We ran r2SCAN+rVV10 shifted to the HSE06 gap on tetragonal BaAu2Se2 (No. 141) and found that its calculated absorption onset energy minus bandgap is 0.05 eV, its direct absorption edge (α = 10 μm⁻¹) is 3.32 eV, its direct absorption coefficient at 589 nm is 0.00 per μm and its theoretical maximum power conversion efficiency of a 0.5 μm thick solar cell from direct absorption is 15.3 %.